Computed values

Compound & Symmetry & Method & Result \\
\hline
Sr2CaPd2 & Immm & r²SCAN & 4d orbital population per Pd atom (occupied states) 9.7; centre of gravity of the occupied Pd 4d states with respect to the Fermi energy -2.72 eV \\
Sr3ZnPdO6 & R-3c, no. 167 & r²SCAN & 3d orbital population per Zn atom (occupied states) 10; normalized first moment of the occupied Zn 3d projected density of states about the VBM -4.85 eV; 4d orbital population per Pd atom (occupied states) 7.9; normalized first moment of the occupied Pd 4d projected density of states about the VBM -3.74 eV; 2p orbital population per O atom (occupied states) 5.2; normalized first moment of the occupied O 2p projected density of states about the VBM -2.11 eV \\
K3CaF6 & P21/c, no. 14 & r²SCAN & 3p orbital population per K atom (occupied states) 6.0; centre of gravity of the occupied K 3p states with respect to the Fermi energy -9.43 eV; 2p orbital population per F atom (occupied states) 5.7; centre of gravity of the occupied F 2p states with respect to the Fermi energy -0.89 eV \\
Sc2PdPt9 & P4/mmm, no. 123 & r²SCAN & 3d orbital population per Sc atom (occupied states) 1.8; centre of gravity of the occupied Sc 3d states with respect to the Fermi energy -3.25 eV; 4d orbital population per Pd atom (occupied states) 9.3; centre of gravity of the occupied Pd 4d states with respect to the Fermi energy -2.62 eV; 5d orbital population per Pt atom (occupied states) 9.0; centre of gravity of the occupied Pt 5d states with respect to the Fermi energy -3.40 eV \\
EuPdTl2 & Cmcm, no. 63 & r²SCAN & 6s orbital population per Tl atom (occupied states) 1.3; centre of gravity of the occupied Tl 6s states with respect to the Fermi energy -6.71 eV; 6p orbital population per Tl atom (occupied states) 1.9; centre of gravity of the occupied Tl 6p states with respect to the Fermi energy -2.55 eV \\
Bi2Te3 (bismuth(III) telluride) & P-3m1, no. 164 & r2SCAN+rVV10 & 6s orbital population per Bi atom (occupied states) 2.0; normalized first moment of the occupied Bi 6s projected density of states about the VBM -10.80 eV; 6p orbital population per Bi atom (occupied states) 2.6; 5s orbital population per Te atom (occupied states) 1.9; normalized first moment of the occupied Te 5s projected density of states about the VBM -10.67 eV; 5p orbital population per Te atom (occupied states) 4.3 \\
CsSr2Cl5 & Immm, no. 71 & r2SCAN+rVV10 & 5p orbital population per Cs atom (occupied states) 6.0; normalized first moment of the occupied Cs 5p projected density of states about the VBM -6.40 eV; 3p orbital population per Cl atom (occupied states) 5.8; normalized first moment of the occupied Cl 3p projected density of states about the VBM -1.37 eV \\
CaPd2In7 & I4/mmm, no. 139 & r²SCAN & 4d orbital population per Pd atom (occupied states) 9.3; centre of gravity of the occupied Pd 4d states with respect to the Fermi energy -3.45 eV; 5s orbital population per In atom (occupied states) 1.2; centre of gravity of the occupied In 5s states with respect to the Fermi energy -5.48 eV; 5p orbital population per In atom (occupied states) 2.0; centre of gravity of the occupied In 5p states with respect to the Fermi energy -3.04 eV \\
CsVF6 (cesium hexafluorovanadate(V)) & R-3m, no. 166 & r²SCAN & 5p orbital population per Cs atom (occupied states) 6.0; normalized first moment of the occupied Cs 5p projected density of states about the VBM -3.38 eV; 3d orbital population per V atom (occupied states) 2.6; normalized first moment of the occupied V 3d projected density of states about the VBM -3.17 eV; 2p orbital population per F atom (occupied states) 5.5; normalized first moment of the occupied F 2p projected density of states about the VBM -1.43 eV \\
Ni2Zn3Ge & Fd-3m & r²SCAN & 4p orbital population per Ge atom (occupied states) 3.5; centre of gravity of the occupied Ge 4p states with respect to the Fermi energy -4.74 eV \\
RbTlPSe4 & P21/m & r2SCAN+rVV10 & 4p orbital population per Rb atom (occupied states) 6.0; centre of gravity of the occupied Rb 4p states with respect to the Fermi energy -10.00 eV; 6s orbital population per Tl atom (occupied states) 1.9; centre of gravity of the occupied Tl 6s states with respect to the Fermi energy -4.22 eV; 6p orbital population per Tl atom (occupied states) 1.0; 3p orbital population per P atom (occupied states) 3.0 \\
LaNiAg2 & Cmcm, no. 63 & r²SCAN & 4d orbital population per Ag atom (occupied states) 9.8; centre of gravity of the occupied Ag 4d states with respect to the Fermi energy -5.01 eV \\
La6SnP4 & Cmcm, no. 63 & r2SCAN+rVV10 & 5d orbital population per La atom (occupied states) 2.0; 4f orbital population per La atom (occupied states) 0.1; centre of gravity of the occupied La 4f states with respect to the Fermi energy -1.89 eV; 5s orbital population per Sn atom (occupied states) 1.4; centre of gravity of the occupied Sn 5s states with respect to the Fermi energy -6.75 eV; 5p orbital population per Sn atom (occupied states) 3.1 \\
La2MgAg3In4 & P-4m2, no. 115 & r²SCAN & 5d orbital population per La atom (occupied states) 2.1; centre of gravity of the occupied La 5d states with respect to the Fermi energy -1.73 eV; 4f orbital population per La atom (occupied states) 0.1; centre of gravity of the occupied La 4f states with respect to the Fermi energy -1.18 eV; 4d orbital population per Ag atom (occupied states) 9.7; centre of gravity of the occupied Ag 4d states with respect to the Fermi energy -5.07 eV \\
Mg5ZnIn & P4/mmm, no. 123 & r²SCAN & 3d orbital population per Zn atom (occupied states) 10; centre of gravity of the occupied Zn 3d states with respect to the Fermi energy -7.63 eV; 5s orbital population per In atom (occupied states) 1.7; centre of gravity of the occupied In 5s states with respect to the Fermi energy -5.55 eV; 5p orbital population per In atom (occupied states) 3.6; centre of gravity of the occupied In 5p states with respect to the Fermi energy -2.54 eV \\
Ba5Au2Ga & I4/mcm, no. 140 & r²SCAN & 5p orbital population per Ba atom (occupied states) 6.0; centre of gravity of the occupied Ba 5p states with respect to the Fermi energy -14.47 eV; 5d orbital population per Au atom (occupied states) 9.8; centre of gravity of the occupied Au 5d states with respect to the Fermi energy -4.73 eV; 4s orbital population per Ga atom (occupied states) 1.7; centre of gravity of the occupied Ga 4s states with respect to the Fermi energy -5.41 eV \\